DFT results

Within r2SCAN on HSE06 geometries, Cr at the B position in c-BN (defect charge -2, electron spin 5/2, local symmetry close to Td) is found to have an integrated spin density summed over all B sites of 0.79 electrons, an integrated spin density summed over all Cr sites of 3.51 electrons and an integrated spin density summed over all N sites of 0.70 electrons.